First-principles data

formula; case; theory; remark; Ea for desorption of the gaseous product (Arrhenius, 250 °C) [eV]; base-10 logarithm of the product desorption rate constant in s⁻¹ at 250 °C
amorphous SiO2 with 4.1 OH per nm²; "reaction [C4H10O3P]* + Mo(CO)6 → [C4H10O3P]Mo(CO)5* + CO at a full inhibitor layer of butylphosphonic acid (bound by BuPO3H2 + OH* → PC4H10O3* + H2O; 3.4 per nm²), less one molecule per cell,, 1.45 nm² cell, gas at 10 Pa"; transition-state theory on HSE06-D3(BJ)//r2SCAN+rVV10; "not checked against measurements; one patch of a glass that a learned potential made; the separated products may be too high; the slab has a lower form; with estimated vibrations"; 0.10; 12.5